According to HSE06, the Zn$_\text{Ga}$–H$_\text{i}$ complex in InGaZnO$_{4}$ (space group P2/m) (cation-ordered cell, minimum-energy defect configuration for every charge state) (remark: not checked against measurements) has a V$_{rel}$ (q = 0) of 7.1 Å³, a strain derivative of the formation energy in charge state 0 under tensile biaxial strain in the (001) plane of 1 meV/% and a slope of defect formation energy vs. axial tensile strain, uniaxial stress in the [100] direction, q = 0 of -4 meV/%.

At the r2SCAN level, substitutional Cl (Cl_Si) in the off-centre configuration in CaSi$_{2}$ (space group R$\bar{3}$m) (6c Si position, closest atom Si at 2.43 Å) (remark: it's magnetic in only some functionals; its electronic state is unsure) shows an Ω$_{rel}$ (supercell size: 192 sites) of 16.4 Å³, a d$_{min}$(defect–Ca) of 2.63 angstrom, a Cl defect-atom offset from the site center, Δr of 0.90 angstrom and a Bader charge of the Cl defect atom of -0.84 e.

According to RPBE, a V$_\text{Ni}$ center in Ni (space group Fm$\bar{3}$m) (remark: this method missed its lab check) has a V$_{rel}$ of -3.8 Å³, a strain derivative of the formation energy under tensile biaxial strain in the (111) plane of 61 meV/% and a strain derivative of the defect formation energy under uniaxial tension along [100] of 12 meV/%.

According to RPBE, a Zr$_\text{Al}$ center in theta-CuAl$_{2}$ (remark: not checked against measurements) has a V$_{rel}$ of 6.5 Å³, a strain derivative of the formation energy under tensile biaxial strain in the (001) plane of 29 meV/% and a strain derivative of the defect formation energy under uniaxial tension along [100] of 9 meV/%.

According to HSE06, a N$_\text{i}$ center in diamond (C) (ground-state configuration in each charge state) has an Ω$_{rel}$ for q = +1 with E$_{F}$ at the valence-band maximum of 9.6 Å³, a relaxation volume of the defect with charge +1, electron chemical potential at the CBM of 10.5 Å³, a (dE_f/dε_∥)_min over orientations, (001) biaxial strain, tension positive, q = +1, E$_{F}$ = E$_{VBM}$ of -742 meV/%, a maximum dE_f/dε over defect orientations for biaxial tensile strain in the (001) plane, q = +1, E$_{F}$ at the VBM of -154 meV/%, a rate of change of the formation energy with uniaxial-stress tensile strain along [110], q = +1, Fermi energy at the valence band edge, lowest value over orientations of -368 meV/% and a maximum strain derivative of the defect formation energy over orientations, uniaxial tension along [110], charge state +1, Fermi level at the VBM of -60 meV/%.

According to r2SCAN, a V$_\text{O}$ center in ZrSiO$_{4}$ (space group I4$_{1}$/amd) (ground-state configuration in each charge state) (remark: not checked against measurements) has an Ω$_{rel}$ for q = +2 with E$_{F}$ at the valence-band maximum of 2.2 Å³, a relaxation volume of the defect with charge +2, electron chemical potential at the CBM of 11.0 Å³, a sensitivity of the defect formation energy to biaxial tensile strain in the (001) plane, charge state +2, electron chemical potential at the VBM of -47 meV/%, a rate of change of the formation energy with uniaxial-stress tensile strain along [100], q = +2, Fermi energy at the valence band edge, lowest value over orientations of -103 meV/% and a maximum strain derivative of the defect formation energy over orientations, uniaxial tension along [100], charge state +2, Fermi level at the VBM of 58 meV/%.

According to PBEsol, an Ag$_\text{Rh}$ center in face-centered cubic Rh (remark: this method missed its lab check) has a V$_{rel}$ of 2.8 Å³, a strain derivative of the formation energy under tensile biaxial strain in the (111) plane of -77 meV/% and a strain derivative of the defect formation energy under uniaxial tension along [100] of -20 meV/%.

According to RPBE, Pd on Mo's site in alpha-MoSi2 (space group I4/mmm) (remark: not checked against measurements) has a V$_{rel}$ of 2.9 Å³, a strain derivative of the formation energy under tensile biaxial strain in the (001) plane of -80 meV/% and a strain derivative of the defect formation energy under uniaxial tension along [100] of -30 meV/%.

According to DD-r2SCAN, O on P's site next to a vacancy of Ga in zinc-blende GaP (space group F-43m) (in its lowest form at each charge) (remark: not checked against measurements) has a V$_{rel}$ (q = 0) of -20.5 Å³, a strain derivative of the formation energy in charge state 0 under tensile biaxial strain in the (001) plane of 133 meV/%, a dE_f/dε for uniaxial stress ∥ [110] (ε > 0 in tension, q = 0, min. over orientations) of 11 meV/% and a highest slope of formation energy vs. tensile strain among defect orientations, uniaxial stress along [110], charge 0 of 119 meV/%.

According to DD-r2SCAN, a Ta$_\text{Si}$ center in 4H-SiC (ground-state configuration in each charge state) (remark: not checked against measurements) has an Ω$_{rel}$ for q = +1 with E$_{F}$ at the valence-band maximum of 7.2 Å³, a relaxation volume of the defect with charge +1, electron chemical potential at the CBM of 7.7 Å³, a sensitivity of the defect formation energy to biaxial tensile strain in the (001) plane, charge state +1, electron chemical potential at the VBM of -271 meV/% and a strain coefficient of the formation energy for uniaxial stress along [100], tension positive, charge state q = +1, E$_{F}$ = VBM of -108 meV/%.

According to PBEsol, a Cu$_\text{Ti}$ center in rock salt TiN (remark: not checked against measurements) has a V$_{rel}$ of 0.4 Å³, a strain derivative of the formation energy under tensile biaxial strain in the (001) plane of -12 meV/% and a strain derivative of the defect formation energy under uniaxial tension along [100] of -5 meV/%.

According to r2SCAN, interstitial Mn in diamond-cubic Ge (space group Fd-3m) (in its lowest form at each charge) has an Ω$_{rel}$ for q = +2 with E$_{F}$ at the valence-band maximum of 16.2 Å³, a relaxation volume of the defect with charge +2, electron chemical potential at the CBM of 31.2 Å³, a sensitivity of the defect formation energy to biaxial tensile strain in the (001) plane, charge state +2, electron chemical potential at the VBM of -95 meV/% and a strain coefficient of the formation energy for uniaxial stress along [110], tension positive, charge state q = +2, E$_{F}$ = VBM of -47 meV/%.

According to HSE06, a Na$_\text{i}$ center in hexagonal La$_{2}$O$_{3}$ (lowest-energy state along the hop path) (remark: not checked against measurements) has an Ω$_{rel}$ for q = +1 with E$_{F}$ at the valence-band maximum of 6.8 Å³ and a relaxation volume of the defect with charge +1, electron chemical potential at the CBM of 7.6 Å³.

At the r2SCAN level, the As$_\text{Si}$–C$_\text{Si}$ complex in diamond cubic Si (ground-state configuration in each charge state) (remark: the pair may not be bound) shows a V$_{rel}$ (q = 0) of -15.8 Å³, a strain derivative of the formation energy in charge state 0 under tensile biaxial strain in the (001) plane of 121 meV/%, a dE_f/dε for uniaxial stress ∥ [110] (ε > 0 in tension, q = 0, min. over orientations) of 1 meV/% and a highest slope of formation energy vs. tensile strain among defect orientations, uniaxial stress along [110], charge 0 of 112 meV/%.

According to HSE06, interstitial Ag in monoclinic HfO2 (space group P21/c) (in its lowest form at each charge) (remark: not checked against measurements) has an Ω$_{rel}$ for q = +2 with E$_{F}$ at the valence-band maximum of 11.7 Å³ and a relaxation volume of the defect with charge +2, electron chemical potential at the CBM of 11.8 Å³.

At the r2SCAN level, a W$_\text{Si}$ center in TiSi$_{2}$ (space group Cmcm) (4c Si position, closest atom Si at 2.38 Å) shows an Ω$_{rel}$ (supercell size: 216 sites) of 6.9 Å³, a d$_{min}$(defect–Si) of 2.56 angstrom, a W defect-atom offset from the site center, Δr of 0.53 angstrom and a Bader charge of the W defect atom of -0.23 e.